First-principles data

formula  theory  remark  result
junction between Zn$_{0.3125}$Hg$_{0.6875}$Te and Hg$_{0.375}$Cd$_{0.625}$S$_{0.25}$Te$_{0.75}$ on a (001) CdTe substrate  HSE06 + SOC  -  electron barrier from the first layer into the second 0.0959 eV; hole barrier from the first layer into the second 0.223 eV; calculated first layer's gap 0.176 eV; calculated second layer's gap 0.495 eV
CdTe(110)/SnO$_{2}$(100) stack  r2SCAN+rVV10  -  work of separation 0.709 J/m²; shortest distance across 2.24 Å; interface dipole -1.25 eV
Fd-3m PrPt2(100) on F-43m AlSb(100), fit 2  r2SCAN+rVV10 with HSE06 band edges  this method failed a lab check: a barrier's change between two metals on one substrate; 4f levels left out  electron barrier 1.06 eV; hole barrier 0.497 eV
AgAlSe$_{2}$(101)/LiI(100) stack  r2SCAN+rVV10  -  work of separation 0.246 J/m²; shortest distance across 2.73 Å; interface dipole 0.577 eV
ferroelectric orthorhombic HfO$_{2}$(100)/ZnGa$_{2}$S$_{4}$(100) heterostructure  r2SCAN+rVV10 with HSE06 band edges  -  valence offset (film less substrate) -1.83 eV; conduction offset (film less substrate) 0.641 eV
P63/mmc La(0001) on P-3m1 CaMg2Bi2(0001)  r2SCAN+rVV10 with HSE06 band edges  this method failed a lab check: a barrier's change between two metals on one substrate  electron barrier 0.406 eV
Au(100)/KZnF$_{3}$(100) stack  r2SCAN+rVV10  this method failed a lab check: work of separation  work of separation 0.723 J/m²
LiBr(100)/AgYTe$_{2}$(100) heterostructure  r2SCAN+rVV10 with HSE06 band edges  -  valence offset (film less substrate) -1.08 eV; conduction offset (film less substrate) 3.61 eV